Calculated properties

crystalline Ag/a-HfSiO$_4$ interface by DFT-r2SCAN (remark: a learned potential made the glass) => work function of the parted electrode 4.495 eV, unrelaxed work of separation 0.287 J/m²
I-42d MgSiAs2(110) on I-42d AgGaS2(110) by DFT-HSE06 (remark: not checked against measurements) => valence offset (film less substrate) 0.82 eV, conduction offset (film less substrate) 0.29 eV
I$\bar{4}$3d Bi$_4$Ge$_3$O$_{12}$(100) deposited on P4/nmm BaHBr(001) by r2SCAN+rVV10 => work of separation 0.48 J/m², shortest distance across 2.58 Å, interface dipole 0.22 eV
Pm$\bar{3}$m BaSnO$_3$(100) deposited on Fm$\bar{3}$m LaP(100) by r2SCAN+rVV10 => work of separation 2.92 J/m², shortest distance across 2.48 Å, interface dipole 0.14 eV